{"compound": "amorphous HfSiO4", "system": "reaction Hf-O + CH3OH → Hf-OCH3 + H-O of one molecule with one Hf-O bond, at one 2 Å bond picked for a low transition state, with the attacked Hf bonded to 6 O, and the leaving O to 1 Si and 1 Hf at an angle of 164° to the bond, with the molecule beside it, before it reacts", "method": "r²SCAN+rVV10", "remark": "a learned potential made the glass; other bonds change too", "Bader charge on Hf at the site of attack [e]": 2.66, "atoms-in-molecules (AIM) net charge of the leaving oxygen [e]": -1.49, "Bader charge of the molecule-derived O [e]": -1.26, "AIM charge on the hydrogen atom being transferred [e]": 0.68}
{"compound": "o-HfO2", "space_group": "Pca2_1", "system": "F–Sr defect pair (F_O–Sr_Hf), charge state 0, total spin 1/2, O site with CN = 3 (avg. O–Hf 2.10 Å), point group ≈ C1", "method": "r²SCAN on HSE06 geometries", "remark": "this charge is never the stable one; the electron may be partly the host's own", "total fluorine spin population [electrons]": 0.00, "total hafnium spin population [electrons]": -0.02, "total oxygen spin population [electrons]": 1.00, "total strontium spin population [electrons]": 0.02}
{"compound": "amorphous mixed oxide of indium, gallium and zinc in the atomic proportions 5:1:6", "system": "O atom (bonded to 3 In and 1 Zn; 3.92 Å from the defect) at interstitial H (charge -1; as a hydroxyl; nearest metals In at 2.6 Å, In at 2.6 Å, In at 2.6 Å, Ga at 2.7 Å and Zn at 2.9 Å)", "method": "DFT (r2SCAN)", "remark": "not checked against measurements; a learned potential made the glass; it may ionize in a larger cell; metals trap two of the electrons, and in HSE06 such forms are almost never as stable as charge +1; includes a lasting rearrangement of the glass; without the cell's charged background, about 0.2 eV higher per unit of positive charge; with the core hole its sign may differ", "initial-state O 1s binding energy relative to the average for oxygen in the defect-free film [eV]": -0.48, "O 1s BE shift (initial state only, same atom, defective minus pristine) [eV]": -0.16}
{"compound": "isolated Ta adatom on O-covered Mo(110) (0.5 ML O in threefold hollows, 2×1 structure)", "system": "surface reaction allowed", "method": "DFT-PBEsol", "remark": "the same calculation in r2SCAN+rVV10 missed its lab check; it reacts with the surface, and a lower structure may well be missing", "E_bind vs. free atom (> 0 if bound) [eV]": 7.49}